First-principles data

[rev-vdW-DF2] HI adsorbed on Mo(110) precovered with 1.1 PhMe per nm², simulation cell of 1.75 nm² in the surface plane (remark: this method missed its lab check on clean surfaces): binding energy to the surface (negative if bound) = -0.85 eV
[GGA-PBEsol] NbAl₃ (space group I4/mmm), D0₂₂-type, tensile strain along [101] with all other stress components relaxed: σ_true at 15% tensile strain = 21.0 GPa, σ_true at 16.5% tensile strain = 21.1 GPa, σ_true at 17.5% tensile strain = 21.0 GPa, σ_true at 18.8% tensile strain = 20.6 GPa, σ_true at 20% tensile strain = 19.8 GPa
[r2SCAN on PBEsol geometries] Zr₃Al (space group Pm3̄m), random distribution of zirconium vacancies, 8% of Zr sites, equivalent to 5.8 per 100 total lattice sites: electronic density of states at the Fermi energy, N(E_F) = 0.77 states/(eV atom)
[RPBE//rev-vdW-DF2] O–O bond cleavage (O₂* → 2 O*) on Ir(111) at a Cp precoverage of 1.9 per nm², simulation cell of 1.61 nm² in the surface plane (remark: the layer has a lower arrangement that the search missed; any barrier to entering the layer is left out): apparent activation barrier, referenced to the gas-phase reactant = -0.86 eV
[HSE06-D3(BJ)//r2SCAN+rVV10] Si(100)-p(2×2) buckled-dimer surface, adsorbate-free, reaction AlMe2* → AlMe* + Me* (further dissociation; following AlMe3 → AlMe2* + Me*; the grafted Al is bonded to two Si of the surface), periodic cell with a 1.18 nm² cross section (remark: its k-points omit Γ, so the gap may be too wide): computed thin-slab band gap with surface states for the starting surface = 0.89 eV, slab HOMO energy vs. vacuum before reaction = -5.33 eV, lowest unoccupied energy level of the starting slab with respect to vacuum = -4.43 eV, computed E_gap (thin slab, incl. surface states, TS) = 1.19 eV, computed post-reaction bandgap of the thin slab with surface states included and the products still adsorbed = 0.85 eV
[PBE0-D3(BJ)/SMD//B3LYP-D4] scission of the Si-N bond of Si(NH₂)(OH)₂-N(SiH₃)₂ (a Si3N4 model cluster) by H₂F₃⁻ in aqueous solution, with 3 extra explicit water molecules and 1 M etchant, via an associative route other than the lowest route identified (remark: this method missed its lab check; ωB97M-V's Si-N barriers are far below those from measured etch rates): ΔG‡(25 °C, largest rise from reactants or any earlier minimum) = 38.0 kJ mol⁻¹
[RPBE//rev-vdW-DF2] the reaction SiH2I2* → SiHI2* + H* on Co/Si-terminated CoSi(100) precovered with 1.9 (Cp) per nm², 1.56 nm² cell (remark: not checked against measurements; it may split as it lands): reaction energy with each species adsorbed separately = 0.03 eV
[optB88-vdW//rev-vdW-DF2] adlayer of Cp on Mo/Si-terminated tetragonal MoSi2(110), simulation cell of 1.61 nm² in the surface plane (remark: not checked against measurements; the surface itself rearranges; a forced packing, past saturation): ΔE_f per adsorbate at 5.6 nm^-2 vs. CH₄(g) and H₂(g), mean = 6.10 eV
[RPBE//r2SCAN+rVV10] reconstructed (101) surface of α-cristobalite SiO₂ with NH₂, in which 4.9 NH₂ per nm² have been replaced by F, reaction NH2(surface) + HF(g) → F(surface) + NH3(g), lateral cell area of 1.63 nm² (remark: not checked against measurements; a rebuilt layer, which a real surface needn't reach; the surface is metastable, as it has a lower form): avg. reaction energy, zero to current coverage = -0.83 eV, average reaction energy from 3.7 per nm² to this coverage = -0.63 eV
[PBE0-D3(BJ)/SMD//B3LYP-D4 with 12 explicit outer waters] [WO₄]²⁻(aq) + C₆H₆O(aq) ⇌ [WO₃(C₆H₅O)(OH)]²⁻(aq), ligand, in any protonation state: phenolate (remark: not checked against measurements, and ωB97M-V/SMD's mean absolute error on binding constants is 2.5 log units): log10(K_eq) at T = 25 °C = -5.7
[ωB97M-V/SMD//B3LYP-D4] first intermediate of Ge–Si bond scission in Ge(SiH₃)(OH)₂-SiH₃ (SiGe cluster model) by aqueous HF₂⁻, 6 further explicit waters, etchant at 1 mol/L, associative path; at this point: adduct: Ge(central)–Si(leaving) Wiberg index = 0.94, intrinsic atomic orbital partial charge on the central germanium atom = 0.85 e, IAO atomic charge on the departing Si atom = 0.42 e, WBI(Ge–F, new bond) = 0.20
[RPBE on rescaled PBEsol geometries] NiAl (space group Pm-3m), adsorbed atomic F on the (110) surface, unreconstructed, with the step along [1-11], on the vicinal (5 4 -1) surface with terraces 10.5 Å wide, one F per 9.9 Å of step, with F at the step, bonded to 1 Al of the step's edge (remark: not checked against measurements): energy relative to the most stable terrace site = -0.56 eV
[ωB97M-V/C-PCM//B3LYP-D4] Si–O bond cleavage in SiF₃-OGa(OH)₂(H₂O) (gallium silicate cluster model) by H₃PO₄ in aqueous solution, extra explicit waters: 3, etchant: 1 M, mechanism: associative (remark: this method missed its lab check; includes the metal's uptake of water; the metal may hold too few waters; forms with a further bridge, which can be much lower, were left out): Gibbs free energy of the third intermediate (adduct) relative to the separated reactants at 25 °C = -23.6 kJ mol⁻¹, G(INT4, adduct) − G(separated reactants) at 25 °C = -9.9 kJ mol⁻¹, ΔG(TS5, Si-O breaking) at 25 °C relative to separated reactants = 16.0 kJ mol⁻¹, Gibbs free energy of the product complex relative to the separated reactants at 25 °C = -5.2 kJ mol⁻¹
[r2SCAN+rVV10] shorted BaTiO₃-based FeCAP (P4mm phase, (001) orientation) with Pt(001) electrodes, 17-cation-plane film, BaO termination, fcc Pt strained to fit the film, abrupt single-domain, full Pb replacement of the outermost cations at the top interface, P away from the top interface, planes counted from the top interface, which P points away from (remark: not checked against measurements): DOS at the Fermi level in cation layer 1 = 0.072 per eV per cation, DOS at the Fermi level in cation layer 2 = 0.045 per eV per cation, DOS at the Fermi level in cation layer 3 = 0.0015 per eV per cation, DOS at the Fermi level in cation layer 4 = 0.0022 per eV per cation, DOS at the Fermi level in cation layer 5 = 3.4e-05 per eV per cation, DOS at the Fermi level in cation layer 6 = 0.00015 per eV per cation
[PBE0-D3(BJ)/SMD//B3LYP-D4 with no outer waters] the aqueous equilibrium [Sb(C2H3O2)(OH)2(H2O)] + C2H4O2 ⇌ [Sb(C2H3O2)2(OH)(H2O)] + H2O, ligand, in any protonation state: acetate (remark: not checked against measurements, and ωB97M-V/SMD's mean absolute error on binding constants is 9.3 log units): log10(K_eq) at T = 25 °C = -1.5
[HSE06 on r2SCAN geometries (VASP)] C (space group Fd3̄m), copper interstitial at an intrinsic-type stacking fault with (111) fault plane, in the q = +1 charge state (remark: not checked against measurements): minimum segregation energy over the fault sites (E_seg < 0 when bound) = -1.340 eV
[DD-RSH-CAM] ordered Ga₀.₅Al₀.₅Sb (space group P4̄m2), rhenium substituting for gallium, alloy with an ordered atomic arrangement: nearest-neighbour Re–Sb distance, charge state +1 = 2.58 Å, rhenium displacement from the lattice site in the +1 charge state = 0.04 Å, nearest-neighbour Re–Sb distance, charge state 0 = 2.56 Å, rhenium displacement from the lattice site in the 0 charge state = 0.01 Å, nearest-neighbour Re–Sb distance, charge state -1 = 2.57 Å, rhenium displacement from the lattice site in the -1 charge state = 0.12 Å
[harmonic transition-state theory on r2SCAN+rVV10//rev-vdW-DF2] reaction Ru(tmm)(CO)3* → Ru(CH2C(CH)CH2)(CO)3* + H* on Ru(10-15) precovered with 2.4 tmm per nm², 1.69 nm² cell, tmm: trimethylenemethane (remark: the same calculation in rev-vdW-DF2 missed its lab check on clean surfaces' barriers; a ligand is bound by another atom than usual; the barrier may be far too high, as the path may not begin at the reactant's lowest pose; may be too fast, as any rise to the separated fragments isn't counted): 200 °C forward rate constant, log10(k/s⁻¹) = 7.8, 300 °C forward rate constant, log10(k/s⁻¹) = 9.0, 400 °C forward rate constant, log10(k/s⁻¹) = 9.9
[HSE] 4H-SiC (space group P63mc), Al on Si's site next to Be on Si's site, 4H polytype, charge -1, spin 1, on the hexagonal site of Si and the hexagonal site of Si, about C1 symmetry, nucleus: C with 3 Si at 1.86 to 1.87 Å, with the most spin (remark: the ground state is unsure): smallest-magnitude principal value of the ¹³C hyperfine tensor = 6.26 MHz, A(¹³C) principal value (second largest in magnitude) = 7.38 MHz, largest-magnitude principal value of the ¹³C hyperfine tensor = 78.5 MHz, core contribution to A_iso(¹³C) = -27.7 MHz
[r2SCAN ΔSCF] ordered Hf₀.₅Zr₀.₅O₂ (space group Pc), gallium substituting for hafnium next to lanthanum substituting for zirconium, polar orthorhombic phase, Hf and Zr in alternate (001) planes, charge -2, atom: Ga with 6 O at 1.88 to 2.44 Å, part of the defect (remark: such values missed their lab check, which had only other elements): Ga 2p core-level shift with respect to Ga_Hf in the -1 charge state = -0.20 eV, initial-state Ga 2p binding-energy shift with respect to the Ga_Hf defect with charge -1 = -0.21 eV, final-state screening term in ΔE_B(Ga 2p) relative to Ga_Hf(q = -1) = 0.01 eV
[r²SCAN] a-Ga₂O₃, O atom (bonded to 3 Ga at 1.82 to 2.16 Å), defect-free, melt-quenched sample 5 (remark: such values missed their lab check; a learned potential made the glass): ¹⁷O quadrupole coupling C_Q (eQV_zz/h) = -4.90 MHz, quadrupolar asymmetry = 0.77
[RPBE//r2SCAN+rVV10] Cu(111) clean surface, reaction Cl* + SiH3* → SiH3Cl (ligand's removal by a reducing agent's fragment; following SiH3Cl → SiH3* + Cl*; the grafted Si is bonded to three Cu of the surface), 0.88 nm² slab cell (remark: not checked against measurements): net reaction energy to the desorbed, separated products = -0.10 eV, reaction energy to the adsorbed products, before desorption = 0.46 eV, energy needed to release the adsorbed product into the gas phase = -0.56 eV
[HSE06 on r2SCAN+rVV10 geometries] anti-aligned MgBr₂-on-HfSe₂ bilayer in the AbC BaC registry, site letters run upward, cations lowercase and anions uppercase, layers constrained to equal in-plane lattice constants (remark: not checked against measurements): energy of the valence band top at the Gamma point measured from the vacuum level above = -6.110 eV, wavefunction weight on layer 1 from the bottom at the valence band edge E_v = 100 %, wavefunction weight on layer 2 from the bottom at the valence band edge E_v = 0.00 %, CB edge position (M point) vs. top vacuum level = -4.733 eV, layer 1 character of the conduction-band minimum (bottom layer = 1) = 100 %, layer 2 character of the conduction-band minimum (bottom layer = 1) = 0.00 %
[PBEsol on HSE06 geometries] m-HfO₂, tin substituting for hafnium next to tin substituting for hafnium, charge -1, spin 1/2, about C1 symmetry, nucleus: O with 2 Hf at 2.01 to 2.10 Å and 1 Sn at 2.06 Å, 2.06 Å from the atom with the most spin (remark: this charge is never the stable one): Fermi contact hyperfine coupling a_iso of ¹⁷O = -51.8 MHz, anisotropic part b of the ¹⁷O hyperfine interaction (A∥ = a_iso + 2b) = -8.90 MHz, oxygen-17 quadrupole coupling constant (QCC) = -2.07 MHz, spin density integrated over the atom's Voronoi cell = 0.060 electrons
[HSE06 on r2SCAN geometries] amorphous In-Ga-Zn oxide (In:Ga:Zn = 2:1:2), O atom (bonded to 2 In and 1 Ga; 3.59 Å from the defect) at interstitial H (charge -1; as a hydroxyl; nearest metals Ga at 2.3 Å, Ga at 2.5 Å, Ga at 2.6 Å, Zn at 2.6 Å and In at 2.6 Å) (remark: such values missed their lab check; a learned potential made the glass; metals trap two of the electrons, and in HSE06 such forms are almost never as stable as charge +1; includes a lasting rearrangement of the glass): ¹⁷O quadrupole coupling C_Q (eQV_zz/h) = 6.21 MHz
[r²SCAN] TaC (space group Fm3̄m), vacancy-assisted rhodium migration, substituting for C, as a complex with a vacant C site (remark: this method missed its lab check): activation energy for diffusion with a frozen-in vacancy concentration = 2.99 eV
[GGA-PBEsol] Si substituting for Cu at the coincidence interface of Al-terminated θ-CuAl2(001) with Ti(0001), areal solute density 1/1.08 nm⁻², commensurate 3:15 surface cells, θ = 15°, ε(Ti) = 0.1%, -3.6% (remark: the same calculation in r2SCAN missed its lab check; an idealized interface, with no sites tried inside the Ti; the partner has distorted; the interface was relaxed in a higher electronic state; the conductor would break within itself first; the fracture surfaces are metastable): change in ideal work of separation per segregant atom, Rice-Wang thermodynamic model, segregant on the CuAl₂ fracture surface (negative if embrittling) = 1.06 eV
[r2SCAN on HSE06 geometries] bixbyite Y₂O₃, antimony substituting for yttrium, charge -3, spin 1/2, on the Y site with 6 O at a mean 2.28 Å, about C2 symmetry, nucleus: O with 4 Y at 2.19 to 2.33 Å, 3.73 Å from the atom with the most spin, mean of 2 alike (remark: this charge is never the stable one): oxygen-17 quadrupole coupling constant (QCC) = -0.61 MHz, spin density integrated over the atom's Voronoi cell = 0.049 electrons
[r²SCAN] zinc-blende AlAs (space group F-43m), Be on Al's site next to Si on Al's site, charge 0 (remark: such values missed their lab check; one k-point can split like atoms by about 0.3 eV): initial-state shift in As 3d core-electron binding energy (ΔCEBE) from its perfect-crystal value, for a single atom 1.3 Å from the defect center = 0.29 eV, ΔE_B(As 3d) relative to the perfect crystal (initial state, mean of 2 atoms 3.0 Å from the defect centre) = -0.30 eV, ΔE_B(As 3d) relative to the perfect crystal (initial state, mean of 2 atoms 3.1 Å from the defect centre) = 0.52 eV, initial-state shift in As 3d core-electron binding energy (ΔCEBE) from its perfect-crystal value, for a single atom 4.1 Å from the defect center = -0.31 eV, initial-state shift in As 3d core-electron binding energy (ΔCEBE) from its perfect-crystal value, for a single atom 4.2 Å from the defect center = 0.56 eV
[HSE06//r2SCAN+rVV10] single Ni adatom on 1L-MoTe₂ (remark: the same calculation in r2SCAN+rVV10 missed its lab check on barriers; the adatom is metastable, as it's lower once it enters or rearranges the surface; it may sink or react before it hops): adatom migration barrier for hopping in the most favourable direction = 1.013 eV
[r²SCAN] indium zinc oxide (amorphous, 1 In per 2 Zn), O atom (bonded to 2 In and 2 Zn at 1.94 to 2.20 Å), defect-free, melt-quenched sample 3 (remark: such values missed their lab check; a learned potential made the glass): ¹⁷O quadrupole coupling C_Q (eQV_zz/h) = -1.60 MHz, quadrupolar asymmetry = 0.45
[rev-vdW-DF2] atomic N adlayer on the Si/Ti-terminated TiSi(210) surface, axes b < c < a, 10.3 N atoms/nm² (remark: this method missed its lab check on pure metals; the layer reconstructs the surface, and other reconstructions may be lower; metastable, as a structure with one of the layer's atoms under the surface lies lower): E_ads per N atom vs. gas-phase NH₃ − (3/2) H₂, negative when exothermic = -0.22 eV